DFT results

When AcBiTeTh in #123 is calculated with GGA-PBEsol, the crystal density is 9.61 g/cm3 and the N(EF) is 0.77 per eV per atom.